Computed values

With LAK ΔSCF on r2SCAN geometries, we obtain for a Ga atom (with a share of the trapped electrons; neighbours O at 1.87, 1.87 and 1.88 Å; nearest metal In at 2.60 Å; 3.42 Å from the defect) at interstitial H (charge -1; as a hydroxyl; nearest metals Zn at 2.3 Å, In at 2.6 Å, Zn at 2.9 Å, In at 2.9 Å and Ga at 2.9 Å) in InGaZnO4 (amorphous, low density, 5.53 g/cm³) (remark: not checked against measurements; a learned potential made the glass; metals trap two of the electrons, and in HSE06 such forms are almost never as stable as charge +1; without the cell's charged background, about 0.2 eV higher per unit of positive charge) a ΔBE(Ga 2p) relative to the Ga mean in the defect-free film of -0.33 eV.